Crystal	Space group	System	Method	Remark	Energy of substitution [eV]
Mg-Y-Cu compound Mg<sub>3</sub>YCu<sub>8</sub>	Cm, No. 8	Mn replacing Cu (Mn<sub>Cu</sub>) (site 1 of 4), 1/24 substitution	HSE06	doubtful: it includes the strain energy of another functional's geometry	0.56
YTaN2	R-3m	S substituting for N, 1 in 14	SOGGA11	-	1.97
potassium rhodium oxide (KRhO<sub>2</sub>)	R-3m, No. 166	Pt replacing Rh (Pt<sub>Rh</sub>), 1/7 substitution	LAK	doubtful: it includes the strain energy of another functional's geometry	2.22
Ta2TiSiC4	P3m1	Bi substituting for Ta (site 1 of 2), 1 in 8	r2SCAN+SOC	-	4.87
Sr-Rh-Zn-In compound SrRhZnIn	R3m, No. 160	Ir replacing Rh (Ir<sub>Rh</sub>), 1/8 substitution	HSE06	-	0.47
InNbO4	P2/c	Er substituting for Nb, 1 in 4	PBEsol	-	3.17
Ca5Sn2Sb	Fmmm	Pb substituting for Sn, 1 in 8	SevenNet-l3i5 (machine-learned potential)	-	0.44
ordered ZnS<sub>0.75</sub>Se<sub>0.25</sub>	Cm, No. 8	Br replacing S (Br<sub>S</sub>) (site 1 of 6), 1/12 substitution	HSE06	doubtful: it includes the strain energy of another functional's geometry	2.31
Zr-Ti-Ni compound Zr<sub>2</sub>Ti<sub>3</sub>Ni<sub>2</sub>	C2/m, No. 12	Au replacing Ni (Au<sub>Ni</sub>), 1/8 substitution	r2SCAN	-	-0.02
ordered CoAs<sub>0.25</sub>Sb<sub>0.75</sub>	Pmm2, No. 25	P replacing As (P<sub>As</sub>), 1/4 substitution	PBEsol	-	-0.33
palladium mercury phosphide (Pd<sub>5</sub>HgP)	P4/mmm, No. 123	Au replacing Hg (Au<sub>Hg</sub>), 1/4 substitution	HSE06	doubtful: it includes the strain energy of another functional's geometry	0.81
Ti-Co-Pt-Al compound TiCoPtAl	I-4m2, No. 119	Hf replacing Ti (Hf<sub>Ti</sub>), 1/8 substitution	PET-MAD-S 1.6 (machine-learned potential)	-	0.16
Sr-Pd-Ag compound SrPd<sub>4</sub>Ag	F-43m, No. 216	Zr replacing Sr (Zr<sub>Sr</sub>), 1/4 substitution	r2SCAN	-	-0.30
Pd14ZnAs	Amm2	Rh substituting for Pd (site 1 of 7), 1 in 28	HSE06	doubtful: it includes the strain energy of another functional's geometry	0.67
magnesium vanadium oxide (MgV<sub>4</sub>O<sub>10</sub>)	Amm2, No. 38	W replacing vanadium (W<sub>V</sub>) (9-fold site), 1/12 substitution	HSE06	-	1.73
La-Ir-Ni compound La<sub>2</sub>Ir<sub>5</sub>Ni<sub>5</sub>	Pmmm, No. 47	Co replacing Ir (Co<sub>Ir</sub>) (next to 4 Ir and 4 Ni), 1/10 substitution	r2SCAN	-	1.04
AgSbS	Pnma, No. 62	O replacing S (O<sub>S</sub>), 1/8 substitution	SCAN+rVV10	doubtful: it includes the strain energy of another functional's geometry	-0.55
HfOsP	P31m	S substituting for P (next to 6 Hf and 3 Os), 1 in 9	SCAN	doubtful: it includes the strain energy of another functional's geometry	1.25
monoclinic lanthanum orthoniobate	-	Pb replacing Nb (Pb<sub>Nb</sub>), 1/4 substitution	PBEsol	-	8.74
Hf4InSn	P4/mcc	Ta substituting for Hf, 1 in 16	PBEsol	-	0.62
Ti2Si3	P63/mmc	W substituting for Ti, 1 in 16	PBEsol	-	1.20
zinc-blende InP	F-43m	Na substituting for In, 1 in 16	SevenNet-l3i5 (machine-learned potential)	-	0.91
La7Bi2SbN2	I4/mmm	Si substituting for Bi, 1 in 4	PBEsol	-	1.18
hexagonal tungsten silicide	P6<sub>2</sub>22, No. 180	vanadium replacing Si, 1/18 substitution	optB86b-vdW	doubtful: it includes the strain energy of another functional's geometry	0.79
CuFeSb	R-3m	Pd substituting for Cu (6-fold site), 1 in 8	PET-OMat-S (machine-learned potential)	-	-0.14
magnesium cadmium zinc telluride (MgCdZn<sub>2</sub>Te<sub>4</sub>)	P3m1, No. 156	Se replacing Te (Se<sub>Te</sub>) (next to 4 Zn), 1/16 substitution	HSE06	-	-0.22
Mg6PtGa2	P31m	In substituting for Mg (13-fold site), 1 in 36	HSE06	-	0.16
Ba-Au-Al compound BaAuAl<sub>6</sub>	P4/mmm, No. 123	Ga replacing Al (Ga<sub>Al</sub>) (5-fold site), 1/24 substitution	LDA	doubtful: it includes the strain energy of another functional's geometry	-0.51
rock-salt TiC	Fm-3m	Ce substituting for Ti, 1 in 16	SOGGA11	-	3.74
ordered AlP<sub>0.5</sub>Sb<sub>0.5</sub>	Pmc2<sub>1</sub>, No. 26	Pb replacing Al (Pb<sub>Al</sub>) (site 2 of 2), 1/16 substitution	MACE-MPA-0 (machine-learned potential)	-	1.28
Ag-Cu-Al compound AgCu<sub>3</sub>Al<sub>6</sub>	P3m1, No. 156	Zn replacing Cu (Zn<sub>Cu</sub>) (site 1 of 3), 1/12 substitution	vdW-DF-C09	doubtful: it includes the strain energy of another functional's geometry	0.89
tin zirconium niobium sulfide (SnZrNb<sub>2</sub>S<sub>8</sub>)	P3m1, No. 156	Pb replacing Sn (Pb<sub>Sn</sub>), 1/4 substitution	PET-MAD-S 1.6 (machine-learned potential)	doubtful: it includes the strain energy of another functional's geometry	1.44